Pca2₁ Hf0.5Zr0.5O2 with 6.25% Sc on cation sites, compensated by vacancies on 1.56% of O sites, (111)-oriented film, ε = 0% (biaxial), one Hf15Zr15Sc2O63 special quasirandom structure, monodomain, x1 along the long cell axis, x3 along P referenced to fluorite by r2SCAN+rVV10 => clamped-ion term e33^(0) 0.61 C m⁻², e33 (internal-strain contribution) -1.85 C m⁻², clamped-ion elastic constant C33 434 GPa
gaseous RuOCl4⁻, doublet, anion of: tetrachlorooxoruthenium by ωB97X-D3(BJ) => Hirshfeld atomic charge of Ru 0.54 e, Hirshfeld atomic charge of O -0.24 e, algebraically smallest Hirshfeld charge of an individual chlorine atom -0.39 e, Hirshfeld charge of the most positive chlorine atom -0.26 e, Hirshfeld atomic spin population of ruthenium 0.58, Hirshfeld atomic spin population of oxygen 0.38
Langmuir–Hinshelwood step WBr5* + SiH3* → WBr4* + SiH3Br* on W(110) by rev-vdW-DF2 (remark: this method puts whole depositions too far uphill) => ΔE_rxn (species adsorbed separately) -0.10 eV
In(C4H5O4)(OH)(H2O)4⁺ (aq), octahedral, singlet, ligand bound by 1 carboxyl O, protonated at carboxyl O; ligand, in any protonation state: succinate by ωB97M-V/SMD//B3LYP-D4 with no outer waters => highest occupied molecular orbital (HOMO) energy -10.486 eV, LUMO energy (may be a diffuse state) 0.105 eV, solvation free energy (continuum model) -423.1 kJ mol⁻¹, magnitude of the dipole moment with the center of mass as origin 17.38 D